DFT results

SrCuZnF7 (#14) was studied in DFT-HSE06, where its cell volume per atom equals 13 Å³ per atom. Within AFQMC on cohesion (with the RPA's size correction), ScAlO3 perovskite (#62) is found to have an AFQMC cohesive energy of 6.75 eV atom⁻¹ and a fraction of the cohesive energy due to electron correlation of 30 %. chalcopyrite MgSiAs2 was studied in diffusion Monte Carlo on cohesion (with LDA's fixed nodes, against r2SCAN+rVV10), where its change in cohesive energy on going from DFT to diffusion QMC equals -0.20 eV atom⁻¹. Within DFT-r2SCAN, Li2Hg2O2(O2) (#2) is found to have a calculated band gap of 1.0 eV. Within DFT-r2SCAN, Mn5Be3Si7 (Fmm2) is found to have a mass per unit volume of 5.29 g/cm³, an energy relative to the most stable decomposition products of 40 meV per atom, an atomization energy per atom of 4.25 eV atom⁻¹ and a total density of states (TDOS) at EF of 0.22 per eV per atom. AlBO3 (#33) was studied in DFT-r2SCAN, where its net spin moment equals 0.0 μ_B/atom. CdBeO2 (I-42d) was studied in DFT-r2SCAN, where its cell volume per atom equals 10 Å³ per atom. Bi2O3 (#40) was studied in HSE06 with spin-orbit coupling, where its calculated band gap equals 3.8 eV. Experiment gives Bi2O3 (phase not stated) a band gap of 2.8 eV (n-type).